Computed values

Compound; Symmetry; System; Method; Work function [eV]
InPd2Ti2(100) slab; P4/mbm, #127; 11.0 Å slab; r2SCAN+SOC; 3.87